DFT results

PET-OMat-S (machine-learned potential) gives GaAl2P2As in #156 a V/N of 22 Å³ per atom.
DFT (PBE) gives barium copper ruthenium arsenide (BaCuRuAs2) in #119 a V/N of 22 Å³ per atom.
r2SCAN meta-GGA gives gallium aluminum nitride (GaAlN2) in #187 a V/N of 10 Å³ per atom.
DFT (PBE) gives Al4P2AsSb in #25 a V/N of 24 Å³ per atom.